At the AM05 level, Hf2Zn3Al3 (space group Pmmm) shows a density of states within about 0.2 eV of the Fermi energy of 0.272 states/eV per atom.
According to LDA, tetragonal CaCoNiPb2 (space group P4_2/mmc) has a density of states within about 0.2 eV of the Fermi energy of 0.789 states/eV per atom, a spin polarization near the Fermi level of -19.21 % and a highest spin magnetic moment among all atomic sites of 1.015 μ_B.
At the r²SCAN level, orthorhombic IrCuAl (space group Imma) shows a density of states within about 0.2 eV of the Fermi energy of 0.501 states/eV per atom.
According to v2-sregTM, orthorhombic Fe2Mn (space group Immm) (remark: not the ground state; doubtful) has a density of states within about 0.2 eV of the Fermi energy of 0.997 states/eV per atom, a mean Fermi velocity ⟨v_F⟩ of 3.298 10⁵ m/s, a spin polarization near the Fermi level of -20.44 % and a highest spin magnetic moment among all atomic sites of 1.754 μ_B.
According to GGA-PBEsol, orthorhombic Zr5NbC2As2 (space group Amm2) (remark: doubtful) has a density of states within about 0.2 eV of the Fermi energy of 0.362 states/eV per atom.
At the SOGGA11 level, PbGeSi3 (space group C2/m) (on the lattice of SnGeSi3) shows a density of states within about 0.2 eV of the Fermi energy of 0.110 states/eV per atom.
At the GGA-PBEsol level, monoclinic Co2NiCu (space group P2_1/m) (+3% uniaxial deformation along [100]) shows a density of states within about 0.2 eV of the Fermi energy of 1.082 states/eV per atom, a spin polarization near the Fermi level of -68.52 %, a highest spin magnetic moment among all atomic sites of 1.674 μ_B, an E_strained − E_unstrained of 7.446 meV per atom and a longitudinal stress in uniaxial tension (+) or compression (−) of 7.303 GPa.
According to HSE, hexagonal SrZnSi (space group P-6m2) has a density of states within about 0.2 eV of the Fermi energy of 0.249 states/eV per atom and a mean Fermi velocity ⟨v_F⟩ of 4.237 10⁵ m/s.
At the LDA (VWN) level, ScRhNiSn (space group F-43m) shows a density of states within about 0.2 eV of the Fermi energy of 0.696 states/eV per atom and a mean Fermi velocity ⟨v_F⟩ of 4.271 10⁵ m/s.
According to SOGGA, Ti3Ta2NbGe4 (space group Amm2) has a density of states within about 0.2 eV of the Fermi energy of 0.358 states/eV per atom.
According to r²SCAN, cubic PtAg3 (space group Pm-3m) (at p = 4 GPa) (remark: doubtful: the k-mesh, or the interpolation on it, may be too coarse) has a density of states within about 0.2 eV of the Fermi energy of 0.257 states/eV per atom and a mean Fermi velocity ⟨v_F⟩ of 9.350 10⁵ m/s.
According to r²SCAN-L, orthorhombic Co7Ag (space group Fmm2) (ε_biax = +3% in the (001) plane) has a density of states within about 0.2 eV of the Fermi energy of 0.917 states/eV per atom, a spin polarization near the Fermi level of -70.14 % and a highest spin magnetic moment among all atomic sites of 1.770 μ_B.
At the HSE level, Heusler TiRu2Al shows a density of states within about 0.2 eV of the Fermi energy of 0.619 states/eV per atom and a mean Fermi velocity ⟨v_F⟩ of 4.491 10⁵ m/s.
According to GGA-PBEsol, trigonal PdAu3Sn6 (space group P3m1) has a density of states within about 0.2 eV of the Fermi energy of 0.413 states/eV per atom.
According to LDA, LaPdSi2 (space group Cmcm) has a density of states within about 0.2 eV of the Fermi energy of 0.416 states/eV per atom.
At the LDA level, monoclinic PbMoSe3Te (space group Pm) shows a density of states within about 0.2 eV of the Fermi energy of 0.659 states/eV per atom.
According to r²SCAN, rhombohedral Hf3ZrCN2 (space group R3m) (+4.5% uniaxial deformation along [11-20]) has a density of states within about 0.2 eV of the Fermi energy of 0.353 states/eV per atom.
According to LDA, orthorhombic BaIrIn2 (space group Cmcm) (ε_biax = +1% in the (001) plane) has a density of states within about 0.2 eV of the Fermi energy of 0.530 states/eV per atom.
According to GGA-PBEsol, orthorhombic SrIrFe (space group Imma) has a density of states within about 0.2 eV of the Fermi energy of 0.857 states/eV per atom, a spin polarization near the Fermi level of -48.88 %, a Hill-averaged shear modulus G_H of 45.54 GPa, a Hill Young's modulus E_H of 120.3 GPa, a highest spin magnetic moment among all atomic sites of 2.554 μ_B and a Hill-averaged Poisson ratio of 0.321.
At the GGA-PBEsol level, rhombohedral BC2V6 (space group R-3) (ε_biax = +0.5% in the (0001) plane) shows a density of states within about 0.2 eV of the Fermi energy of 0.852 states/eV per atom, an E_strained − E_unstrained of 0.728 meV per atom and an average in-plane normal stress (+ tensile, − compressive) of 2.483 GPa.
According to SCAN+rVV10, Ta2W4Mo (space group R-3m) (+2.4% uniaxial strain along [0001]) has a density of states within about 0.2 eV of the Fermi energy of 0.354 states/eV per atom.
At the LDA level, monoclinic PdSnBiSb (space group Pm) shows a density of states within about 0.2 eV of the Fermi energy of 0.355 states/eV per atom.
According to mBEEF, tetragonal Ag3In (space group I4/mmm) (uniaxial ε_[001] = +1.6%, ε_⊥ = 0) has a density of states within about 0.2 eV of the Fermi energy of 0.290 states/eV per atom, a mean Fermi velocity ⟨v_F⟩ of 12.86 10⁵ m/s, an E_strained − E_unstrained of 1.404 meV per atom and a longitudinal stress in uniaxial tension (+) or compression (−) of 1.536 GPa.
At the OFR2 level, hexagonal ZrNbC2 (space group P-6m2) (at p = 5 GPa) shows a density of states within about 0.2 eV of the Fermi energy of 0.504 states/eV per atom and a mean Fermi velocity ⟨v_F⟩ of 4.442 10⁵ m/s.
At the HSE level, cubic ZrCu4Mg (space group F-43m) shows a density of states within about 0.2 eV of the Fermi energy of 0.337 states/eV per atom, a Hill-averaged shear modulus G_H of 54.95 GPa, a Hill Young's modulus E_H of 141.6 GPa, an elastic stiffness constant C11 of 170.2 GPa, an elastic stiffness constant C12 of 82.63 GPa and an elastic stiffness constant C44 of 63.95 GPa.
According to r²SCAN, tetragonal U2Ni2In (space group P4/mbm) (ε_biax = +0.8% in the (001) plane) has a density of states within about 0.2 eV of the Fermi energy of 1.760 states/eV per atom, a spin polarization near the Fermi level of 55.70 % and a highest spin magnetic moment among all atomic sites of 1.766 μ_B.
At the WC level, cubic HfTiBr6 (space group Fm-3m) (remark: not the ground state) shows a density of states within about 0.2 eV of the Fermi energy of 0.606 states/eV per atom, a spin polarization near the Fermi level of 97.37 % and a highest spin magnetic moment among all atomic sites of 1.400 μ_B.
At the HSE level, tetragonal NiCoGe (space group I4mm) (remark: doubtful: it relaxed to a cell whose proportions differ from the given one's by over 8%) shows a density of states within about 0.2 eV of the Fermi energy of 0.332 states/eV per atom, a spin polarization near the Fermi level of -25.88 % and a highest spin magnetic moment among all atomic sites of 1.926 μ_B.
According to r²SCAN, simple cubic Bi has a density of states within about 0.2 eV of the Fermi energy of 0.536 states/eV per atom and a mean Fermi velocity ⟨v_F⟩ of 17.58 10⁵ m/s.
According to mBEEF, trigonal VMo5N3 (space group P3m1) has a density of states within about 0.2 eV of the Fermi energy of 0.612 states/eV per atom.
At the HSE level, Zr8OsRu (space group P-1) shows a density of states within about 0.2 eV of the Fermi energy of 0.858 states/eV per atom.
At the HSE level, hexagonal Ti3Sn (space group P6_3/mmc) (with the lattice vectors of Hf3Sn) shows a density of states within about 0.2 eV of the Fermi energy of 0.981 states/eV per atom.